Simulation summary

VNi2Al in Fm-3m, Zn substituting for Al, 1 in 8 by hybrid DFT (HSE06) -> density of states within about 0.4 eV of the Fermi level 0.546 states/eV per atom